PbSn2ZnS4 in Cm (-3% biaxial strain in the (100) plane) was studied in r2SCAN, where its a equals 16.09 Å, its cell parameter along the b axis equals 3.852 Å, its unit-cell parameter c equals 6.692 Å, its density ρ equals 5.295 g/cm3, its mean nearest-neighbor separation equals 2.475 Å and its shortest Pb–neighbor distance in the first coordination shell equals 2.705 Å.

Within r2SCAN, RuIn2 in Fddd (at 3 GPa) is found to have an a of 5.170 Å, a cell parameter along the b axis of 8.775 Å, a unit-cell parameter c of 9.466 Å, a density ρ of 10.23 g/cm3, a mean nearest-neighbor separation of 2.776 Å and a ⟨d⟩ from the In site to its 10 NNs of 2.896 Å.

Within r2SCAN, N2NbTi in I41/amd is found to have an a of 4.332 Å, a unit-cell parameter c of 8.644 Å, a density ρ of 6.912 g/cm3 and a mean nearest-neighbor separation of 2.127 Å.

antiperovskite Mn4N in Pm-3m was studied in r2SCAN, where its a equals 3.985 Å, its density ρ equals 6.136 g/cm3, its mean nearest-neighbor separation equals 2.157 Å and its mean interatomic distance between manganese and its 2 nearest neighbouring atoms equals 2.199 Å. As measured, it has a = 3.86 Å (ε, face-centered cubic) and a density of 6.789 g/cm³ (X-ray density).

Al3O6Y in R3 (+1.5% strain applied along the [0001] axis) was studied in r2SCAN, where its a equals 5.009 Å, its unit-cell parameter c equals 13.39 Å, its density ρ equals 4.554 g/cm3, its mean nearest-neighbor separation equals 1.906 Å, its shortest Al–neighbor distance in the first coordination shell equals 1.853 Å and its longest Al–neighbour distance in the first coordination sphere equals 1.993 Å.

Within r2SCAN, Pt2AuHg3 in P4/mmm (at 3 GPa) is found to have an a of 2.979 Å, a unit-cell parameter c of 12.07 Å, a density ρ of 18.43 g/cm3, a mean nearest-neighbor separation of 2.887 Å and a ⟨d⟩ from the Hg site to its 12 NNs of 2.935 Å.

hexagonal GeSb4Te7 in P-3m1 (-0.75% uniaxial strain along [11-20]) was studied in r²SCAN+rVV10, where its a equals 4.267 Å, its unit-cell parameter c equals 24.15 Å, its density ρ equals 6.365 g/cm3, its mean nearest-neighbor separation equals 3.000 Å, its shortest Sb–neighbor distance in the first coordination shell equals 2.988 Å and its longest Sb–neighbour distance in the first coordination sphere equals 3.173 Å. Measurements on unstrained GeSb4Te7 (hexagonal, P-3m1) find a = 4.21, c = 23.65 Å. Measurements on unstrained GeSb4Te7 (trigonal, P-3m1) find a density of 6.503 g/cm³ (calculated from lattice parameters).

Within r2SCAN, ordered CdBeS1.5Se0.5 in Amm2 (at a pressure of 5 GPa) is found to have an a of 3.649 Å, a cell parameter along the b axis of 7.379 Å, a unit-cell parameter c of 11.22 Å, a density ρ of 4.594 g/cm3, a mean nearest-neighbor separation of 2.220 Å and a shortest S–neighbor distance in the first coordination shell of 2.112 Å.

Within r2SCAN, SrRu2Si2 in I4/mmm is found to have an a of 4.244 Å, a unit-cell parameter c of 10.18 Å, a density ρ of 6.264 g/cm3, a mean nearest-neighbor separation of 2.551 Å and a mean interatomic distance between silicon and its 4 nearest neighbouring atoms of 2.361 Å.

Within r2SCAN, hexagonal La2O3 in P-3m1 is found to have an a of 3.935 Å, a unit-cell parameter c of 6.126 Å, a density ρ of 6.585 g/cm3 and a mean nearest-neighbor separation of 2.438 Å. As measured, it has a = 3.938, c = 6.142 Å (hexagonal) and a density of 6.58 g/cm³.

CaS2Sn in P4/mmm (under biaxial strain of -3% in the (001) plane) was studied in r2SCAN, where its a equals 3.951 Å, its unit-cell parameter c equals 5.808 Å, its density ρ equals 4.083 g/cm3, its mean nearest-neighbor separation equals 2.794 Å, its shortest S–neighbor distance in the first coordination shell equals 2.794 Å and its longest S–neighbour distance in the first coordination sphere equals 2.904 Å.

Within HSE06, AlAs4BGaIn in Pm is found to have an a of 5.660 Å, a cell parameter along the b axis of 3.890 Å, a unit-cell parameter c of 7.832 Å, a density ρ of 5.026 g/cm3, a mean nearest-neighbor separation of 2.301 Å and a conventional-cell β of 90.05 °.

Within HSE06, BeHF in I212121 (remark: doubtful: two programs disagree under PBEsol) is found to have an a of 4.181 Å and a mean interatomic distance between fluorine and its 2 nearest neighbouring atoms of 1.545 Å.

ordered Sn0.25Ge0.75Se0.25Te0.75 in R3m was studied in PBEsol, where its a equals 4.168 Å, its unit-cell parameter c equals 41.59 Å, its density ρ equals 6.354 g/cm3 and its mean nearest-neighbor separation equals 2.867 Å.

As4Se5 in P21/m (at a pressure of 6 GPa) was studied in r²SCAN+D3(BJ), where its a equals 7.015 Å, its cell parameter along the b axis equals 7.640 Å, its unit-cell parameter c equals 7.854 Å, its density ρ equals 5.589 g/cm3, its mean nearest-neighbor separation equals 2.380 Å and its shortest As–neighbor distance in the first coordination shell equals 2.370 Å.

Within r²SCAN+rVV10, AuBr4Tl in C2/m (under biaxial strain of -2.25% in the (010) plane) is found to have an a of 7.551 Å, a cell parameter along the b axis of 13.02 Å, a unit-cell parameter c of 4.062 Å, a density ρ of 6.364 g/cm3, a mean nearest-neighbor separation of 2.601 Å and a shortest Au–neighbor distance in the first coordination shell of 2.452 Å.

Hf2Cr3Mn in R-3m (+2.4% uniaxial strain along [11-20]) was studied in r2SCAN, where its a equals 4.961 Å, its unit-cell parameter c equals 12.07 Å, its density ρ equals 10.83 g/cm3, its mean nearest-neighbor separation equals 2.607 Å, its shortest Mn–neighbor distance in the first coordination shell equals 2.469 Å and its longest Mn–neighbour distance in the first coordination sphere equals 2.480 Å.

Cd6S2SeTe3 in Cm was studied in PBEsol, where its a equals 22.79 Å, its cell parameter along the b axis equals 4.390 Å, its unit-cell parameter c equals 7.577 Å, its density ρ equals 5.571 g/cm3, its mean nearest-neighbor separation equals 2.632 Å and its conventional-cell β equals 109.3 °.

Ga2S2Se in Cc (under biaxial strain of -3% in the (001) plane) was studied in HSE06, where its a equals 11.11 Å, its cell parameter along the b axis equals 6.483 Å, its unit-cell parameter c equals 7.234 Å, its density ρ equals 4.172 g/cm3, its longest Ga–neighbour distance in the first coordination sphere equals 2.436 Å and its strain along the (001) plane normal equals 1.081 %.

Within PBEsol, AsCaLi in I4/mmm is found to have an a of 4.099 Å, a unit-cell parameter c of 15.16 Å, a density ρ of 3.181 g/cm3 and a mean nearest-neighbor separation of 2.846 Å.

Within r2SCAN, cubic cadmium telluride (under biaxial strain of -1% in the (111) plane) is found to have an a of 6.533 Å, a density ρ of 5.719 g/cm3, a mean nearest-neighbor separation of 2.827 Å, a shortest Te–neighbor distance in the first coordination shell of 2.827 Å, a longest Te–neighbour distance in the first coordination sphere of 2.835 Å and a strain along the (111) plane normal of 0.817 %. In the lab, unstrained CdTe (cubic, F-43m) shows a density of 5.86 g/cm³. In the lab, unstrained CdTe (zincblende, F-43m) shows a = 6.481 Å (298 K).

Pt5In in P-62m was studied in r2SCAN, where its a equals 4.877 Å, its unit-cell parameter c equals 4.655 Å, its density ρ equals 18.88 g/cm3 and its mean nearest-neighbor separation equals 2.792 Å.

ordered Mg0.5Cd0.5S in Cm was studied in r2SCAN, where its a equals 13.53 Å, its cell parameter along the b axis equals 4.084 Å, its unit-cell parameter c equals 7.051 Å, its density ρ equals 3.478 g/cm3, its mean nearest-neighbor separation equals 2.472 Å and its conventional-cell β equals 100.1 °.

La2Rh3Ge in R-3m (-3% biaxial strain in the (0001) plane) was studied in r2SCAN, where its a equals 5.557 Å, its unit-cell parameter c equals 12.32 Å, its density ρ equals 9.962 g/cm3, its mean nearest-neighbor separation equals 2.736 Å, its shortest La–neighbor distance in the first coordination shell equals 2.995 Å and its longest La–neighbour distance in the first coordination sphere equals 3.346 Å.

FeN4 (iron tetranitride) in P-1 was studied in r2SCAN, where its a equals 2.959 Å, its cell parameter along the b axis equals 3.747 Å, its unit-cell parameter c equals 3.765 Å, its density ρ equals 4.991 g/cm3, its mean nearest-neighbor separation equals 1.448 Å and its shortest N–neighbor distance in the first coordination shell equals 1.314 Å.

Within r2SCAN, ordered Ga0.8Al0.2As0.4Sb0.6 in Imm2 is found to have an a of 4.213 Å, a cell parameter along the b axis of 21.02 Å, a unit-cell parameter c of 5.952 Å, a density ρ of 5.171 g/cm3 and a mean nearest-neighbor separation of 2.524 Å.

Within r2SCAN, Au2Cu2SbSn in I4mm is found to have an a of 4.211 Å, a unit-cell parameter c of 12.48 Å, a density ρ of 11.42 g/cm3, a mean nearest-neighbor separation of 2.688 Å, a shortest Sb–neighbor distance in the first coordination shell of 2.787 Å and a longest Sb–neighbour distance in the first coordination sphere of 2.985 Å.

CHf3O2 in Immm was studied in r2SCAN, where its a equals 3.179 Å, its cell parameter along the b axis equals 4.502 Å, its density ρ equals 13.25 g/cm3, its mean nearest-neighbor separation equals 2.227 Å and its shortest O–neighbor distance in the first coordination shell equals 2.272 Å.

LiNaRaSe4Sn in I-4 (+2.4% strain applied along the [001] axis) was studied in r2SCAN, where its a equals 7.350 Å, its unit-cell parameter c equals 8.849 Å, its density ρ equals 4.797 g/cm3, its mean nearest-neighbor separation equals 2.707 Å, its shortest Sn–neighbor distance in the first coordination shell equals 2.537 Å and its longest Sn–neighbour distance in the first coordination sphere equals 2.537 Å.

Within r2SCAN, As3Ga2In4Sb3 in P3m1 (-1% strain applied along the [1-100] axis) is found to have an a of 4.354 Å, a unit-cell parameter c of 21.61 Å, a density ρ of 5.528 g/cm3, a mean nearest-neighbor separation of 2.636 Å, a shortest As–neighbor distance in the first coordination shell of 2.470 Å and a longest As–neighbour distance in the first coordination sphere of 2.671 Å.

Within r2SCAN, ordered In0.8Ga0.2As0.2Sb0.8 in R3m is found to have an a of 4.516 Å, a unit-cell parameter c of 55.37 Å, a density ρ of 5.557 g/cm3, a mean nearest-neighbor separation of 2.726 Å, a shortest As–neighbor distance in the first coordination shell of 2.648 Å and a longest As–neighbour distance in the first coordination sphere of 2.724 Å.

Within r²SCAN+D3(BJ), Nb2TiSnS8 in P-1 (+3% uniaxial strain along [001]) is found to have an a of 6.728 Å, a cell parameter along the b axis of 6.703 Å, a unit-cell parameter c of 7.238 Å, a density ρ of 3.992 g/cm3, a mean nearest-neighbor separation of 2.469 Å and a shortest S–neighbor distance in the first coordination shell of 2.448 Å.